Simulation summary

otherwise bare Ge(001)-(2×1), reaction H* + H* → H2(g) (recombinative desorption) at the two atoms of one dimer (Ge-H and Si-H), cell cross-section 2.56 nm² parallel to the surface; transition-state theory on rev-vdW-DF2//r²SCAN+rVV10 (remark: r2SCAN+rVV10 missed its lab check on barriers; a higher saddle may lie on the way; other bonds change too; the surface rearranged as it relaxed); log10(k/s⁻¹) at 300 °C: -1.3; log10(k/s⁻¹) at 400 °C: 0.9; log10(k/s⁻¹) at 500 °C: 2.6
β-Si3N4(0001) surface with 6.0 NH2 groups and 6.0 NH groups per nm², etch step (*N)2(*NH)HfF + HF(g) + H2O(g) → (*N)2HfF2···*NH2 + H2O(g) (HF adding across the Hf-N back bond (to *NH), with H2O as the proton's relay; Hf in place of the reacting Si atom; the site also has a dative bond to *NH), computational cell spanning 1.50 nm² in the surface plane; transition-state theory on rev-vdW-DF2//r²SCAN+rVV10 (remark: r2SCAN+rVV10 missed its lab check on barriers); log10(k/s⁻¹) for barrier crossing from the adsorbed state at 25 °C: 7.2; log10(k/s⁻¹) for barrier crossing from the adsorbed state at 250 °C: 9.8; log10(k/s⁻¹) for barrier crossing from the adsorbed state at 600 °C: 11.2
bare Rh(111) surface, reaction TiCl4 → TiCl3* + Cl* (dissociative adsorption), cell cross-section 0.99 nm² parallel to the surface; transition-state theory on r²SCAN+rVV10 (remark: this method missed its lab check on barriers; r2SCAN+rVV10's magnetism here may be an artefact); log10(k/s⁻¹) from the adsorbed state at 100 °C: 9.9; log10(k/s⁻¹) from the adsorbed state at 200 °C: 10.4; log10(k/s⁻¹) from the adsorbed state at 300 °C: 10.8; log10(k/s⁻¹) from the adsorbed state at 400 °C: 11.1
otherwise H-passivated Ge(001) 2×1 strained +1.5% in plane, reaction Cl* + H* → HCl(g) (recombinative desorption) with one atom from each of two neighbouring top atoms that aren't dimerised (GeH-Cl and GeH-H), cell cross-section 2.64 nm² parallel to the surface; transition-state theory on rev-vdW-DF2//r²SCAN+rVV10 (remark: r2SCAN+rVV10 missed its lab check on barriers; a lower path may exist); log10(k/s⁻¹) at 300 °C: -1.0; log10(k/s⁻¹) at 400 °C: 1.1; log10(k/s⁻¹) at 500 °C: 2.7
α-cristobalite SiO2 cut along the (101) plane and hydroxylated to 4.9 Q³ Si–OH groups per nm², etch step (*O)3SnF + HF(g) → (*O)2SnF2···*OH (HF adding across the Sn-O back bond; Sn in place of the reacting Si atom), computational cell spanning 1.63 nm² in the surface plane; transition-state theory on HSE06-D3(BJ)//r²SCAN+rVV10 with a CCSD(T) cluster correction (remark: r2SCAN+rVV10 missed its lab check on barriers; a lower adsorbed state, with the proton already passed, may exist); log10(k/s⁻¹) for barrier crossing from the adsorbed state at 25 °C: 8.6; log10(k/s⁻¹) for barrier crossing from the adsorbed state at 250 °C: 10.5; log10(k/s⁻¹) for barrier crossing from the adsorbed state at 600 °C: 11.6
otherwise hydrogen-terminated Si(001) 2x1 surface with rebonded SB-type steps, reaction Ge2H6(g) → Ge2H5* + H* (dissociative adsorption) at two neighbouring rebonded atoms at a step's foot (bare Si and bare Si), cell cross-section 4.73 nm² parallel to the surface; transition-state theory on r²SCAN+rVV10 (remark: this method missed its lab check on barriers; the saddle may be that of another motion); log10(k/s⁻¹) from the adsorbed state at 800 °C: 12.0; log10(k/s⁻¹) from the adsorbed state at 1000 °C: 12.0
NH2- and H-covered GaN(10-10), each outermost Ga bearing one NH2 and each outermost N one H, reaction N-H* + GaMe3 → N-GaMe2* + CH4 (first ligand exchange), cell cross-section 0.99 nm² parallel to the surface; transition-state theory on HSE06-D3(BJ)//r²SCAN+rVV10 (remark: r2SCAN+rVV10 missed its lab check on barriers; a higher saddle may lie on the way); log10(k/s⁻¹) from the adsorbed state at 100 °C: -5.7; log10(k/s⁻¹) from the adsorbed state at 200 °C: -1.8; log10(k/s⁻¹) from the adsorbed state at 300 °C: 0.7; log10(k/s⁻¹) from the adsorbed state at 400 °C: 2.5
H-covered Si(001)-2×1, strained by −1.5% in its plane, reaction C (second layer) + Si (top layer) → C (top layer) + Si (second layer) (direct exchange between the top two layers; the two bonded atoms swap places directly, with no adatom or vacancy to help), 2.29 nm² cell; transition-state theory on HSE06-D3(BJ)//r²SCAN+rVV10 with a ωB97M-V cluster correction (remark: not checked against measurements; a spin crossing wasn't calculated; a structure isn't fully relaxed; its electronic state is in doubt); log10(k/s⁻¹) at 400 °C: -10.9; log10(k/s⁻¹) at 600 °C: -5.3; log10(k/s⁻¹) at 800 °C: -1.7; log10(k/s⁻¹) at 1000 °C: 0.7